{"formula": "isolated Ni adatom on H-covered Ru(0001) (1 ML H, fcc sites)", "xc": "rev-vdW-DF2", "remark": "the same calculation in r2SCAN+rVV10 missed its lab check on barriers", "hopping diffusion barrier E_hop along the lowest-barrier direction [eV]": 0.382}
{"formula": "gas-phase dissociative ionization e⁻ + SiMe2F2 → SiMeF2⁺ + CH3 + 2 e⁻", "xc": "r²SCAN-D4//ωB97X-D3(BJ)", "remark": "not checked against measurements", "E_th (thermochemical, 0 K) [eV]": 11.65}
{"formula": "amorphous In-Zn oxide (In:Zn = 1:3)", "case": "In atom (neighbours O at 2.17, 2.23, 2.23, 2.25, 2.28 and 2.31 Å; nearest metal Zn at 2.89 Å; 4.71 Å from the defect) at an O vacancy (charge +1; the missing O was bonded to 1 In and 3 Zn; nearest metals In at 1.9 Å, Zn at 2.2 Å, Zn at 2.5 Å, Zn at 2.5 Å and In at 3.3 Å)", "xc": "DFT-r2SCAN", "remark": "a learned potential made the glass; it may ionize in a larger cell; this form is never the stable one in HSE06", "s-projected atomic spin population (PAW sphere) [electrons]": 0.009, "p-electron spin moment of the atom within its PAW sphere [electrons]": 0.000, "d spin density integrated over the atom's PAW sphere [electrons]": 0.000}
{"formula": "surface reaction CH3CHC(O)CHCCC* + O* ⟶ CH2CHC(O)CHCCC* + OH* on the Ir(211) slab", "xc": "optB88-vdW//rev-vdW-DF2", "remark": "the same calculation in rev-vdW-DF2 missed its lab check", "E_act vs. separately adsorbed reactants [eV]": 1.97}
{"formula": "In-Zn-O in the amorphous phase (In:Zn at. ratio 1:2)", "case": "Zn atom (bonded to 4 O; 2.33 Å from the defect) at interstitial H (charge -1; as H on metal; nearest metals Zn at 1.6 Å, In at 2.0 Å, Zn at 2.3 Å, Zn at 2.8 Å and In at 3.3 Å)", "xc": "HSE06 on r²SCAN geometries", "remark": "such values missed their lab check; a learned potential made the glass; usually not the lowest form at this charge", "⁶⁷Zn NMR quadrupolar coupling parameter C_Q [MHz]": -16.5}
{"formula": "In-Ga-O in the amorphous phase (In:Ga at. ratio 3:1)", "case": "O atom (bonded to 3 In at 2.09 to 2.15 Å), quenched structure 1, no defects", "xc": "DFT-r2SCAN", "remark": "such values missed their lab check; a learned potential made the glass", "oxygen-17 quadrupolar coupling C_Q [MHz]": 5.33, "η (EFG)": 0.43}
{"formula": "polar orthorhombic (Pca21) Hf0.5Zr0.5O2 with La on 6.25% of the cation sites and compensating vacancies on 1.56% of the O sites", "case": "clamped to the polar phase's (111) plane at -2% biaxial strain, in its own lowest orientation, one quasi-random Hf15Zr15La2O63 cell", "xc": "DFT (LDA)", "remark": "not checked against measurements", "calculated energy band gap (counting any defect levels) [eV]": 3.5}
{"formula": "alpha-quartz GeO2", "case": "aluminum incorporated on the germanium sublattice (Al_Ge), minimum-energy configuration at every charge state", "xc": "HSEsol", "remark": "not checked against measurements", "relaxation volume ΔV_rel of the 0 charge state [Å^3]": 2.6}
{"formula": "InGaZnO4 in a low-density amorphous state at 4.75 g/cm³", "case": "O atom (neighbours Zn at 1.85 Å (which has 3 O), In at 2.08 Å (6 O), In at 2.12 Å (5 O); 2.79 Å from the defect) at interstitial H (charge 0; as H on metal; nearest metals Zn at 1.7 Å, Ga at 2.0 Å, Zn at 3.3 Å, Zn at 3.7 Å and In at 3.7 Å)", "xc": "LAK on r²SCAN geometries", "remark": "a learned potential made the glass; the structure isn't a minimum in HSE06; this form is never the stable one in HSE06", "A_iso(¹⁷O) [MHz]": -27.1, "smallest-magnitude principal value of the ¹⁷O hyperfine tensor [MHz]": -7.9, "intermediate-magnitude ¹⁷O A-tensor principal component [MHz]": -8.4, "principal ¹⁷O HFCC (largest in magnitude) [MHz]": -65.1}
{"formula": "polar dissociation of an isolated FeH2(CO) molecule to FeH2⁻ and CO⁺ by electron impact", "xc": "B2GP-PLYP-D3(BJ)//ωB97X-D3(BJ)", "remark": "not checked against measurements; a ground state's spin is unsure; spin-contaminated", "E_th (thermochemical, 0 K) [eV]": 13.70}
{"formula": "the aqueous cleavage of the Zr-O bond of Zr(OH)3-OSi(OH)3 (a cluster model of a silicate of Zr) by H3PO4", "case": "3 further explicit waters, etchant at 1 mol/L, a path on which the metal first binds the new group", "xc": "ωB97M-V/C-PCM//B3LYP-D4", "remark": "this method missed its lab check; includes the metal's uptake of water; the metal may hold too few waters; forms with a further bridge, which can be much lower, were left out", "complexation free energy at 25 °C (reactant complex minus separated reactants) [kJ mol⁻¹]": -82.9, "ΔG‡(TS1) vs. separated reactants (Zr–O formation, 25 °C) [kJ mol⁻¹]": -26.5, "free energy of intermediate 1 (bond not yet cleaved, new ligand other than water bound to the metal) at 25 °C with respect to the separated reactants [kJ mol⁻¹]": -93.9, "ΔG of the second intermediate vs. separated reactants (bond intact, new ligand other than H2O on the metal, 25 °C) [kJ mol⁻¹]": -59.4, "TS3 free energy vs. free reactants (Zr-O bond rupture, 25 °C) [kJ mol⁻¹]": -53.6, "ΔG_PC relative to isolated reactants (T = 25 °C) [kJ mol⁻¹]": -62.1}
{"formula": "aqueous-phase scission of the indium–nitrogen bond in In(OH)2(H2O)-NHIn(OH)2(H2O) (a molecular model for InN) by HCl", "case": "pathway with the new ligand coordinating to the metal first, 3 additional explicit waters, preformed etchant complex at 1 mol/L", "xc": "r²SCAN-D4/SMD//B3LYP-D4", "remark": "this method missed its lab check; no saddle was found, so a constrained structure stands in for it; includes the metal's uptake of water; the metal may hold too few waters; forms with a further bridge, which can be much lower, were left out", "ΔG‡(TS1) vs. separated reactants (In–Cl formation, 25 °C) [kJ mol⁻¹]": -58.9}
{"formula": "pair of neutral Ca and Cs atoms in vacuum", "case": "lowest unrestricted SCF solution located", "xc": "scalar-relativistic r²SCAN", "expectation value of the total spin-squared operator S² at r = 0.25 Å": 0.76, "expectation value of the total spin-squared operator S² at r = 0.3 Å": 1.76, "expectation value of the total spin-squared operator S² at r = 0.35 Å": 3.76, "expectation value of the total spin-squared operator S² at r = 0.4 Å": 0.76, "expectation value of the total spin-squared operator S² at r = 0.45 Å": 0.76, "expectation value of the total spin-squared operator S² at r = 0.5 Å": 0.76}
{"formula": "monoclinic ZrO2", "sg": "P21/c", "case": "Si on Zr's site next to interstitial O, charge -2, on the O site with 3 Zr at 2.05 to 2.16 Å", "xc": "DFT-r2SCAN", "remark": "such values missed their lab check", "initial-state shift in O 1s core-electron binding energy (ΔCEBE) from its perfect-crystal value, for a single atom 5.1 Å from the defect center [eV]": 0.12, "initial-state shift in O 1s core-electron binding energy (ΔCEBE) from its perfect-crystal value, for a single atom 5.5 Å from the defect center [eV]": -0.71}
{"formula": "gaseous InCl(NH2)2", "case": "name: diamidochloroindium", "xc": "ωB97M-V//ωB97X-D3(BJ)", "energy of the relaxed cation relative to the cation at the neutral geometry [eV]": -0.71, "energy change on structural relaxation of the anion after vertical electron attachment [eV]": -1.00}
{"formula": "a-In–Ga–Zn–O with cation ratio In:Ga:Zn = 1:1:2", "case": "O atom (neighbours Zn at 1.83 Å (which has 3 O), Ga at 1.85 Å (4 O), Zn at 1.95 Å (5 O); 3.5 Å from the defect) at an O vacancy holding one H (charge +1; as H on metal; the missing O was bonded to 1 Ga and 2 Zn; nearest metals Ga at 1.8 Å, Zn at 2.0 Å, Zn at 2.5 Å, Zn at 3.5 Å and Zn at 3.7 Å)", "xc": "r²SCAN ΔSCF", "remark": "not checked against measurements; a learned potential made the glass; without the cell's charged background, about 0.2 eV higher per unit of positive charge", "O 1s core-level binding energy shift relative to the O average in the defect-free film [eV]": -0.13}